Simulation summary

## Fe8S7Cl (P4mm)
r²SCAN results
average volume per atom: 19 Å3/atom

## praseodymium trihydride (Pnma, No. 62)
r²SCAN results
incompressibility: 73 GPa